First-principles data

tetragonal GaBP2 in P-4m2 by PET-OMAD-S (machine-learned potential) → volume 15.4 Å³ per atom
tetragonal Hf3Cu2Zn in P4/mmm by LDA → net moment 0.00 μB per atom